Simulation summary

formula; space group; system; functional; remark; result
HfCp(NMe2)3 adsorbed on α-cristobalite SiO2(101) with 2.4 OSiMe3 and 2.4 OH per nm²; -; coverage 0.61 per nm², intact; rev-vdW-DF2//r²SCAN+rVV10; "not checked against measurements; distant slab atoms move, so it may depend on the cell's size; one of several forms of this termination"; adsorption energy (negative if bound) -0.65 eV
amorphous In-Ga-Zn oxide (In:Ga:Zn = 1:1:2); -; "Zn atom (neighbours O at 2.01, 2.03 and 2.07 Å; H at 1.65 Å; nearest metal Zn at 2.63 Å; 1.65 Å from the defect) at an O vacancy holding one H (charge -1; as H on metal; the missing O was bonded to 1 In and 2 Zn; nearest metals Zn at 1.9 Å, Zn at 2.3 Å, Zn at 2.9 Å, In at 2.9 Å and Zn at 3.3 Å)"; HSE06 ΔSCF on r²SCAN geometries; "not checked against measurements; a learned potential made the glass; it may ionize in a larger cell; metals trap two of the electrons, and in HSE06 such forms are almost never as stable as charge +1; includes a lasting rearrangement of the glass; without the cell's charged background, about 0.2 eV higher per unit of positive charge"; core-level Zn 2p binding-energy shift (relative to its element's mean in the defect-free film) 0.51 eV
gas-phase reaction ZnMe2 → ZnMe + Me; -; -; a collision-limit estimate on ωB97M-V//PBE0-D3(BJ); not checked against measurements; "log10 of an upper bound on the high-pressure rate constant in s⁻¹ (200 °C) -16.6; log10 of an upper bound on the high-pressure rate constant in s⁻¹ (300 °C) -10.6; log10 of an upper bound on the high-pressure rate constant in s⁻¹ (400 °C) -6.4"
tantalum hemicarbide; P-3m1, trigonal; Ag substituting for C; optB86b-vdW on r²SCAN geometries; not checked against measurements; solution energy (against bulk Ag and diamond) 8.71 eV
monoclinic hafnia; P2_1/c, monoclinic; Sn substituting for Hf, charge -2, atom: Sn with 7 O at 2.14 to 2.60 Å, part of the defect; PBEsol ΔSCF on r²SCAN geometries; such values missed their lab check, which had only other elements; core-level Sn 3d binding-energy shift (relative to Sn on Hf's site at charge 0) -2.19 eV
P42/nmc ZrO2 containing 6.25 cation% La, 6.25 cation% Al and compensating vacancies on 3.12% of O sites; -; zero external stress, random alloy modelled by one Zr28La2Al2O62 SQS; r²SCAN+rVV10; the tetragonal cell is distorted, and is tetragonal only on average; "effective coordination number of O 3.1; mean bond length of O 2.117 Å"
amorphous InGaZnO4; -; O atom (bonded to 1 In and 3 Zn at 2.01 to 2.30 Å), defect-free, quenched sample 7; DFT-r2SCAN; "such values missed their lab check; a learned potential made the glass"; "quadrupole coupling C_Q of ¹⁷O 2.95 MHz; field-gradient asymmetry η 0.75"
bare NiSi(010), in the setting Pnma, whose b is the shortest axis; -; "surface Ni atom (bonded to 4 Si, and to Cl of the adsorbate; 0.1 Å above the adsorbate-free surface's top heavy atom) beside reacted PCl3 (split into Cl2P (on Ni and Si) and Cl (on Si)), coverage 0.89 per nm²"; PBEsol ΔSCF on r²SCAN+rVV10 geometries; "its lab check passed, but had no case like this; the thin slab distorts; the surface is metastable, as it has a lower form; its calibration, in a metal, may not carry over; other products may be lower"; core-level Ni 2p3/2 binding energy (from the Fermi level, calibrated to one measured line) 852.80 eV
the gas-phase dissociation HfF3(OH) → HfF3 + OH; -; -; r²SCAN-D4//ωB97X-D3(BJ); not checked against measurements; bond dissociation energy at 0 K 5.65 eV
amorphous silicon oxycarbide with 9% C and no H (modelled as Si42C10O64); -; reaction Si-C + HF → Si-F + H-C of one molecule with one Si-C bond, at the bond with the lowest transition state found; r²SCAN on r²SCAN+rVV10 geometries; "barely checked against measurements; the glass is a bond-switching model; probably about 0.2 eV too low, to judge by coupled cluster on molecules"; activation barrier (from the molecule's lowest state beside the bond) 1.29 eV
LuRh3B2; P6/mmm, hexagonal; -; LAK; not checked against measurements; "Fermi surface area summed over both spins 24.3 Å⁻²; mean Fermi velocity 6.16 ×10⁵ m/s; density of states at the Fermi level 0.352 states/(eV atom)"
gaseous BCl3(SMe2); -; name: trichloro(dimethyl sulfide)boron; r²SCAN-D4//ωB97X-D3(BJ); not checked against measurements; "vertical ionization energy 9.69 eV; adiabatic ionization energy (the cation is in loosely held pieces) 8.67 eV; adiabatic electron affinity (the anion is in loosely held pieces) 0.93 eV; anion vertical detachment energy (the anion is in loosely held pieces) 4.16 eV"
(001)-(2×1) surface of Si, clean away from the reaction site; -; "reaction SiH3* → SiH2* + H* (decomposition of an adsorbed fragment; the group's H moves to a surface Si atom that is bonded to its site, and its Si atom bonds to a surface Si atom that is bonded to its site) at neighbouring atoms of two dimers in one row (Si-SiH3 and Si-H), 2.36 nm² surface cell"; r²SCAN+rVV10; -; zero-point correction to the activation barrier -0.04 eV
amorphous Al2O3 with 7.2 OH/nm²; -; aniline adsorbed, 1.11 nm² supercell; r²SCAN+rVV10; "one patch of a glass that a learned potential made; the slab has a lower form"; "shortest distance from the molecule's N to the surface's Al 2.10 Å; elongation of the molecule's most stretched N-C bond on adsorption 3 %; net Bader charge of the adsorbed molecule 0.04 e"
CH2 adsorbed on Mo/Si-terminated tetragonal MoSi2(110); -; -; optB88-vdW//rev-vdW-DF2; the same calculation in rev-vdW-DF2 missed its lab check; formation energy (against CH4(g) and H2(g)) 0.62 eV
aqueous reaction GeH3-OH + H3PO4 (Ge-O bond cleavage); -; 3 added explicit waters, c(etchant) = 1 mol/L, along the associative path; LC-ωPBE-D3(BJ)/SMD//B3LYP-D4; this method missed its lab check; "Gibbs energy of the reactant complex relative to the separated reactants (25 °C) 15.6 kJ/mol; Gibbs energy of the first transition state relative to the separated reactants (Ge-O forms and 2 H transfers, 25 °C) 53.2 kJ/mol; Gibbs energy of the intermediate relative to the separated reactants (adduct, 25 °C) 53.5 kJ/mol; Gibbs energy of the second transition state relative to the separated reactants (Ge-O breaks and H transfer, 25 °C) 51.8 kJ/mol"